At the PBEsol level, ZrSiC2 (P3m1) (-1.5% biaxial strain in the (0001) plane) shows an energy difference ΔE with respect to the unstrained lattice of 5.794 meV per atom and an average in-plane normal stress (+ tensile, − compressive) of -4.561 GPa.
At the SevenNet-l3i5 (machine-learned potential) level, Ag3GeF7 (R3m, No. 160) (under uniaxial strain of +3% in the [11-20] direction, other dimensions fixed) shows an energy difference ΔE with respect to the unstrained lattice of 2.176 meV per atom and a uniaxial stress (tension positive) of 1.500 GPa.
According to vdW-DF2, ZnCdHg4S2Se4 (Cm) (+4.5% biaxial strain in the (100) plane, other dimensions held) has an energy difference ΔE with respect to the unstrained lattice of 28.75 meV per atom and an average in-plane normal stress (+ tensile, − compressive) of 3.059 GPa.
According to r2SCAN+D3(BJ), cubic aluminum nitride (F-43m, No. 216) ([110]–[001] shear strain: +3%) has an energy difference ΔE with respect to the unstrained lattice of 5.700 meV per atom and a σ_shear of 5.921 GPa.
At the CHGNet 0.3.0 (machine-learned potential) level, CsSn2Br5 (I4/mcm, No. 140) (under uniaxial strain of +3% in the [110] direction) shows an energy difference ΔE with respect to the unstrained lattice of 0.669 meV per atom and a uniaxial stress (tension positive) of 0.194 GPa.
At the PBEsol level, K4HgP2 (R-3m, No. 166) (biaxial ε_∥ = +1%, (11-20) plane) shows an energy difference ΔE with respect to the unstrained lattice of 0.821 meV per atom and an average in-plane normal stress (+ tensile, − compressive) of 0.393 GPa.
According to r2SCAN, RuZr5N5 (C2/m, No. 12) (under uniaxial strain of +1.5% in the [100] direction) (remark: doubtful) has an energy difference ΔE with respect to the unstrained lattice of 1.352 meV per atom.
At the MACE-MPA-0 (machine-learned potential) level, VMn2Ge (P4/mmm, No. 123) (biaxial ε_∥ = +2.4%, (100) plane) shows an energy difference ΔE with respect to the unstrained lattice of 11.15 meV per atom and an average in-plane normal stress (+ tensile, − compressive) of 5.695 GPa.